Computed values

With r²SCAN+rVV10, we obtain for AcAgBi₂ [P4/nmm] an energy of formation of -0.68 eV per atom.
With r²SCAN+rVV10, we obtain for Ag₈In₇NbTe₈Se₈ [C2] an energy of formation of -0.37 eV per atom.
With r²SCAN+rVV10, we obtain for BiScTe₃ [R3m] an energy of formation of -0.83 eV per atom.
With r2SCAN, we obtain for Pb2Zr3S8 [C2/m] an energy of formation of -1.44 eV per atom.
With r²SCAN+rVV10, we obtain for In₂Te₅(I) [Cc] an energy of formation of -0.31 eV per atom. Experimentally, In2Te5 (phase not stated) has a formation enthalpy of -45.8 kcal/mol, or -0.284 eV/atom (298 K).
With r2SCAN, we obtain for BaSrTi₂O₆ [Fm3̄m] an energy of formation of -3.40 eV per atom.
With HSE06, we obtain for GeO [P2₁2₁2₁] an energy of formation of -1.09 eV per atom. Experimentally, GeO (phase not stated) has a formation enthalpy of -261.9 kJ/mol (298.15 K, brown form).
Calculations on Ba₂Ru₃O₁₀ [C2/m] with r2SCAN yield an energy of formation of -1.67 eV per atom.
With r2SCAN, we obtain for Ho₅Sb₃ [P6₃/mcm] an energy of formation of -1.07 eV per atom.
With r2SCAN, we obtain for Cu₂GeTeS₂ [Cmc2₁] an energy of formation of -0.29 eV per atom.
With r²SCAN+rVV10, we obtain for S₄N₂ [P4₂nm] an energy of formation of 0.42 eV per atom.
With r2SCAN, we obtain for InAlO₂ [Pna2₁] an energy of formation of -2.25 eV per atom.